Simulation summary

rev-vdW-DF2 gives one Y atom on free-standing pristine monolayer 1H-TaS2 (where it lands) (remark: the same calculation in r2SCAN+rVV10 missed its lab check) a distance from the sheet's mid-plane of 2.89 Å. r2SCAN+rVV10 predicts that one cobalt atom on an unsupported, defect-free monolayer of 1T-TiS₂ (saddle-point geometry for through-sheet diffusion) has a distance from the sheet's mid-plane of 0.26 Å, a Bader charge of Co of 0.23 e, a Hirshfeld moment of Co of 1.18 μB, a net spin moment of 1 μB, a shortest Co-S distance of 2.08 Å and a shortest Co-Ti distance of 2.23 Å. r2SCAN+rVV10 predicts that one gallium atom on an unsupported, defect-free monolayer of 1T-HfSe₂ (saddle-point geometry for through-sheet diffusion) has a distance from the sheet's mid-plane of 0.61 Å, a Bader charge of Ga of 0.50 e, a shortest Ga-Se distance of 2.29 Å, a shortest Ga-Hf distance of 2.51 Å and a deformation energy of the sheet of 4.40 eV. r2SCAN+rVV10 predicts that one Cr atom on free-standing monolayer 1T-PtS2 with two S vacancies, one in each face and as close as they can be (where it lands) (remark: this method missed its lab check) has a distance from the sheet's mid-plane of 1.59 Å. r2SCAN+rVV10 predicts that one indium atom on an unsupported, defect-free monolayer of 1H-MoTe₂ (saddle-point geometry for through-sheet diffusion) has a distance from the sheet's mid-plane of 2.32 Å, a Bader charge of In of 0.56 e, a Hirshfeld moment of In of 0.20 μB, a net spin moment of 1 μB, a shortest In-Te distance of 2.67 Å and a shortest In-Mo distance of 3.05 Å. r2SCAN+rVV10 predicts that one H atom on free-standing pristine monolayer h-BN (at the transition state for passing through) (remark: bonds of the sheet break open) has a distance from the sheet's mid-plane of 0.15 Å, a Bader charge of H of 0.25 e, a magnetic moment in the PAW sphere of H of 0.02 μB, a shortest distance from the guest H to the sheet's N of 1.03 Å, a shortest distance from the guest H to the sheet's B of 1.41 Å and a largest displacement of an atom of the sheet of 1.04 Å. r2SCAN+rVV10 predicts that one Sb atom on free-standing monolayer 1H-MoS2 with two S vacancies, one in each face and as close as they can be (where it lands) (remark: this method missed its lab check) has a distance from the sheet's mid-plane of 2.17 Å. r2SCAN+rVV10 predicts that one Ag atom on free-standing graphene with a trivacancy (at the transition state for passing through) has a distance from the sheet's mid-plane of 1.36 Å, a Bader charge of Ag of 0.46 e, a Hirshfeld moment of Ag of 0.00 μB, a net spin moment of 0 μB, a shortest Ag-C distance of 2.11 Å and a deformation energy of the sheet of 0.46 eV. r2SCAN+rVV10 gives one Ir atom on unsupported monolayer h-BN with a hole formed by removing one N and its three neighbours, its 6 rim atoms each bonded to one H (saddle-point geometry for through-sheet diffusion) a distance from the sheet's mid-plane of 0.33 Å, a Bader charge of Ir of -0.11 e, a Hirshfeld moment of Ir of 0.77 μB, a net spin moment of 1 μB, a shortest Ir-N distance of 2.04 Å and a shortest Ir-B distance of 2.22 Å. r2SCAN+rVV10 gives one Ir atom on free-standing graphene with a single C vacancy (at the transition state for passing through) a distance from the sheet's mid-plane of 0.21 Å, a Bader charge of Ir of 0.42 e, a Hirshfeld moment of Ir of 0.00 μB, a net spin moment of 0 μB, a shortest Ir-C distance of 1.78 Å and a deformation energy of the sheet of 2.58 eV. r2SCAN+rVV10 gives Nb/1H-MoS₂ free-standing monolayer with a four-S vacancy cluster made of two adjacent empty columns (one Nb atom) (where the adatom comes to rest) (remark: this method missed its lab check) a distance from the sheet's mid-plane of 1.66 Å. r2SCAN+rVV10 gives single Cu atom on unsupported 1H-phase MoSe₂ monolayer with a pore left by removing one Mo and its full shell of six Se (where the adatom comes to rest) (remark: this method missed its lab check) a distance from the sheet's mid-plane of 0.00 Å. r2SCAN+rVV10 predicts that one ruthenium atom on an unsupported, defect-free monolayer of 1T-PtS₂ (where the adatom comes to rest) (remark: this method missed its lab check) has a distance from the sheet's mid-plane of 2.35 Å. r2SCAN+rVV10 predicts that one O atom on free-standing monolayer h-BN with a single B vacancy (where it lands) has a distance from the sheet's mid-plane of 0.69 Å, a Bader charge of O of -0.34 e, a magnetic moment in the PAW sphere of O of 0.11 μB, a shortest distance from the guest O to the sheet's N of 1.45 Å, a largest displacement of an atom of the sheet of 0.72 Å and a net spin moment of 1 μB. r2SCAN+rVV10 predicts that one gold atom on an unsupported, defect-free monolayer of 1H-WSe₂ (where the adatom comes to rest) (remark: this method missed its lab check) has a distance from the sheet's mid-plane of 3.78 Å. r2SCAN+rVV10 predicts that one cadmium atom on an unsupported, defect-free monolayer of 1T-ZrS₂ (saddle-point geometry for through-sheet diffusion) has a distance from the sheet's mid-plane of 0.02 Å, a Bader charge of Cd of 0.73 e, a shortest Cd-S distance of 2.43 Å, a shortest Cd-Zr distance of 2.73 Å and a deformation energy of the sheet of 4.39 eV. rev-vdW-DF2 predicts that one vanadium atom on an unsupported, defect-free monolayer of 1H-NbS₂ (saddle-point geometry for through-sheet diffusion) has a distance from the sheet's mid-plane of 0.58 Å, a Bader charge of V of 1.15 e, a Hirshfeld moment of V of 0.00 μB, a net spin moment of 0 μB, a shortest V-S distance of 2.19 Å and a shortest V-Nb distance of 2.50 Å. r2SCAN+rVV10 predicts that Ag single atom + V_Se(top) + V_Se(bottom), same column, in free-standing 1H-WSe₂ monolayer (saddle-point geometry for through-sheet diffusion) has a distance from the sheet's mid-plane of 0.00 Å, a Bader charge of Ag of -0.24 e, a Hirshfeld moment of Ag of 0.04 μB, a net spin moment of 1 μB, a shortest Ag-W distance of 2.54 Å and a deformation energy of the sheet of 4.03 eV. r2SCAN+rVV10 gives Ir/1H-WS₂ free-standing monolayer with a four-S vacancy cluster made of two adjacent empty columns (one Ir atom) (saddle-point geometry for through-sheet diffusion) a distance from the sheet's mid-plane of 0.15 Å, a Bader charge of Ir of -0.83 e, a Hirshfeld moment of Ir of 0.05 μB, a net spin moment of 1 μB, a shortest Ir-W distance of 2.31 Å and a deformation energy of the sheet of 3.83 eV. rev-vdW-DF2 predicts that one potassium atom on an unsupported, defect-free monolayer of 1H-TaS₂ (where the adatom comes to rest) (remark: the same calculation in r2SCAN+rVV10 missed its lab check) has a distance from the sheet's mid-plane of 3.93 Å. r2SCAN+rVV10 predicts that Cu/1H-WS₂ free-standing monolayer with a four-S vacancy cluster made of two adjacent empty columns (one Cu atom) (where the adatom comes to rest) (remark: this method missed its lab check) has a distance from the sheet's mid-plane of 1.88 Å. r2SCAN+rVV10 predicts that an isolated Au atom on suspended defect-free single-layer 2H-MoS₂, strained 4% biaxially in tension (saddle-point geometry for through-sheet diffusion) has a distance from the sheet's mid-plane of 0.00 Å, a Bader charge of Au of -0.06 e, a Hirshfeld moment of Au of 0.04 μB, a net spin moment of 1 μB, a shortest Au-S distance of 2.41 Å and a shortest Au-Mo distance of 2.56 Å. rev-vdW-DF2 gives one Al atom on free-standing pristine monolayer 1H-TaS2 (where it lands) (remark: the same calculation in r2SCAN+rVV10 missed its lab check) a distance from the sheet's mid-plane of 2.94 Å. r2SCAN+rVV10 predicts that one cadmium atom on an unsupported, defect-free monolayer of 1H-WS₂ (saddle-point geometry for through-sheet diffusion) has a distance from the sheet's mid-plane of 0.00 Å, a Bader charge of Cd of 0.47 e, a Hirshfeld moment of Cd of 0.00 μB, a net spin moment of 0 μB, a shortest Cd-S distance of 2.40 Å and a shortest Cd-W distance of 2.46 Å.